Computed values

Compound  Symmetry  Case  observed  Functional  Result
palmierite-type Sr3P2O8  -  +1% [11-20] uniaxial strain  -  r²SCAN  mean electron mass 0.45 electron masses
TiNb2CN2  I4mm  -  -  PBE  density of states within about 0.2 eV of the Fermi level 0.413 states/eV per atom; Drude plasma energy (mean over directions) 7.026 eV; Drude plasma energy (in the basal plane) 8.274 eV; Drude plasma energy (along c) 3.341 eV; resistivity times mean free path, ρλ (mean over directions) 7.345 10⁻¹⁶ Ω m²; resistivity times mean free path, ρλ (in the basal plane) 5.461 10⁻¹⁶ Ω m²
tetragonal BTO  -  +1.2% [110] uniaxial strain  unstrained BaTiO3 (tetragonal, P4mm): band gap = 3.3 eV  HSEsol  calculated band gap 3.2 eV
InGaS2  R3m  -  -  PBE+D3(BJ)  bulk modulus 32 GPa